DFT results

Pb3SnS4 in P21/m, Sb substituting for Pb (site 2 of 3), 1 in 12; rev-vdW-DF2; calculated largest eigenvalue gap in the neighborhood of the Fermi level 0.295 eV; calculated E_LUMO − E_HOMO 0.000 eV
fergusonite NbO4Y, substitutional Si on the O site (Si_{O}) (4-fold site), substituted fraction x = 1/16; r2SCAN+rVV10; calculated largest eigenvalue gap in the neighborhood of the Fermi level 2.126 eV; calculated E_LUMO − E_HOMO 0.829 eV [experiment: undoped NbO4Y (C2/c): optical gap 4.4 eV (luminescence excitation spectrum)]
BiCl6Cu2K in R-3, No. 148, neutral Bi monovacancy (V_{Bi}), supercell of 40 atoms; PBEsol+D3; calculated largest eigenvalue gap in the neighborhood of the Fermi level 1.840 eV; calculated E_LUMO − E_HOMO 0.046 eV
BNaO3Sr in P2_1/c, No. 14; vdW-DF3-opt2; calculated largest eigenvalue gap in the neighborhood of the Fermi level 3.914 eV; calculated E_LUMO − E_HOMO 3.914 eV
Ga3N2P in I-4m2, No. 119, neutral Ga monovacancy (V_{Ga}) (next to 2 N and 2 P), supercell of 30 atoms; HSE06; calculated largest eigenvalue gap in the neighborhood of the Fermi level 0.784 eV; calculated E_LUMO − E_HOMO 0.000 eV
wurtzite OZn in P6_3mc, No. 186, substitutional Nb on the Zn site (Nb_{Zn}), substituted fraction x = 1/18; r2SCAN (remark: doubtful: the moment doesn't fit the electron count, so bands are partly filled on this k-mesh); calculated largest eigenvalue gap in the neighborhood of the Fermi level 1.304 eV; calculated E_LUMO − E_HOMO 0.000 eV [experiment: undoped OZn (wurtzite, P63mc): band gap 3.37 eV (bulk)]
Ga2Se2Te in I4_1md, No. 109, substitutional Sb on the Se site (Sb_{Se}), substituted fraction x = 1/12; HSE06; calculated largest eigenvalue gap in the neighborhood of the Fermi level 1.531 eV; calculated E_LUMO − E_HOMO 0.000 eV
ordered Cs0.5Rb1.5KBi in P3m1, No. 156; mBEEF; calculated largest eigenvalue gap in the neighborhood of the Fermi level 0.353 eV; calculated E_LUMO − E_HOMO 0.353 eV